Simulation summary

conversion of adsorbed CH3CH2OH to adsorbed CH3CH2O plus adsorbed hydrogen on Ru(0001) covered beforehand by 0.6 p-cymene per nm², 1.59 nm² cell, cymene: p-cymene
functional: RPBE//rev-vdW-DF2
remark: the clean surface's cell may differ in width
change in apparent activation energy relative to the clean surface, both measured from the gas phase: -0.01 eV

Ti5Si3 (P63/mcm, no. 193), point defect F_i, under 1 bar each of HF and H2, if no compound forms
functional: RPBE on rescaled r2SCAN geometries
remark: not checked against measurements; beyond the dilute limit, so only a formal value
log₁₀ solubility of F (F/host atomic ratio) at 100 °C: 5.4
log₁₀ solubility of F (F/host atomic ratio) at 400 °C: 0.7
log₁₀ solubility of F (F/host atomic ratio) at 800 °C: -1.4

InMe3 adsorbed on fluorinated monoclinic ZrO2(001), with 7.5 bridging F per nm², coverage 0.93 per nm², intact
functional: r2SCAN+rVV10
E_def(surface): 0.46 eV
energy cost of distorting the adsorbate from its free geometry to its adsorbed geometry: 0.75 eV
interaction energy between the deformed adsorbate and the deformed surface: -2.33 eV
non-local van der Waals contribution to the adsorption energy: -0.43 eV

vacant arsenic site near the boundary between the HfO2 overlayer and gallium-terminated GaAs(001), 7.6 Å into the GaAs from interface 1, the upper cation-terminated (001) face of GaAs against HfO2, at a site bonded to 4 Ga, Fermi level at the VBM of GaAs, against grey As
functional: r2SCAN meta-GGA
remark: one site in one model; includes a wider rearrangement of the stack; not checked against measurements
E_form(q = -2): 4.95 eV

hydroxylated m-HfO2(-111) surface with 2.3 nm⁻² terminal OH, 2.3 nm⁻² bridging OH and 2.3 nm⁻² H2O, reaction O-H* + TiCl4 → O-TiCl3* + HCl (first ligand exchange), 1.31 nm² cell
functional: r2SCAN+rVV10
remark: this method missed its lab check on barriers; a lower path may exist; other bonds change too
reaction barrier with respect to the adsorbed initial state: 0.95 eV
ΔE‡ relative to separated reactants: -1.25 eV
backward barrier from an intermediate: 0.99 eV
overall kinetic barrier (largest E_later − E_earlier over all pairs of states, counting desorption): 0.95 eV

Ti3SiC2 (P63/mmc, no. 194), indium diffusion by exchange with a vacancy, on Si's site, paired with a vacancy of Si
functional: optB86b-vdW on r2SCAN geometries
remark: the same calculation in r2SCAN missed its lab check; diffusion in real samples may be far faster
activation energy for diffusion including the vacancy formation energy relative to bulk silicon: 3.22 eV

inward hopping of N atoms at the CoSi(100) surface with Co/Si termination, 1.3 N atoms/nm², from its most stable site on the surface to that up to 2.15 Å deep
functional: RPBE on rescaled rev-vdW-DF2 geometries
remark: not checked against measurements
overall activation barrier Ea (not ZPE-corrected): 2.22 eV

sapphire (Al2O3), C_Al–Ca_Al pair, charge -3, spin 1/2, about C1 symmetry, nucleus: Ca with 6 O at 2.06 to 2.40 Å and 1 C at 2.75 Å, part of the defect, 2.75 Å from the atom with the most spin
functional: DD-PBE0 on HSE06 geometries
remark: the isotropic part lacks core polarization
isotropic hyperfine coupling constant a_iso of ⁴³Ca: 0.64 MHz
anisotropic ⁴³Ca hyperfine constant b (A∥ = a + 2b): -0.13 MHz

polar orthorhombic (Pca21) ZrO2 with La on 6.25% of the cation sites and compensating vacancies on 1.56% of the O sites, (001) film at +3% biaxial strain, one quasi-random Zr30La2O63 cell, uniform polarization reversal with oxygen crossing the cation planes, through Pbcm
functional: DFT-LDA
remark: the same calculation in r2SCAN+rVV10 missed its lab check; real films switch at far lower fields
theoretical intrinsic coercivity from the steepest slope of the polarization-reversal path, forward: 13.5 MV/cm
backward intrinsic coercive field (maximum-slope estimate from the switching path): 13.1 MV/cm

amorphous Si36O75H6 cell representing SiO2 with one OH per six silicon atoms, reaction Si-OH + HBr → Si-Br + H2O of one molecule with one Si-OH bond, at one 1.61 Å bond picked as typical, with the attacked Si bonded to 4 O, and the leaving O to 1 H and 1 Si at an angle of 120° to the bond
functional: r2SCAN+rVV10
remark: the glass is a bond-switching model
zero-point shift in the energy of the molecular precursor state at the bond (free gas and empty glass as reference): 0.07 eV
zero-point contribution to the reaction energy (referenced to the isolated molecule and the empty glass, by-product in the gas phase): 0.05 eV

amorphous indium-gallium oxide (1:5 In:Ga), O atom (neighbours Ga at 1.86 Å (which has 4 O), Ga at 1.91 Å (4 O), Ga at 2.03 Å (4 O); 1.69 Å from the defect) at an O vacancy (charge +2; the missing O was bonded to 3 Ga; nearest metals Ga at 2.2 Å, Ga at 2.3 Å, Ga at 2.3 Å, Ga at 3.4 Å and In at 3.4 Å), 1 eV broadening, energy scale calibrated to ZnO's measured peak
functional: r2SCAN with half a core hole
remark: not checked against measurements; a learned potential made the glass
X-ray absorption cross-section σ at O K-edge peak 1 of 3: 1.42 Mb
X-ray absorption cross-section σ at the 2nd of 3 O K-edge peaks: 0.77 Mb
σ_peak (O K-edge XAS, peak 3 of 3): 0.54 Mb

a bilayer of GaSe-type Ga2SSe (Se-Ga-Ga-S from the bottom) on GaS in AbbA AccA stacking, sites lettered from the bottom, anions in capitals, strained to a common lattice
functional: rev-vdW-DF2
remark: not checked against measurements; sensitive to the choice of valence shells
energy referenced to the AbbA BaaB stacking configuration: 59.77 meV per unit cell
vertical distance between the nearest atomic planes of adjacent layers: 3.796 Å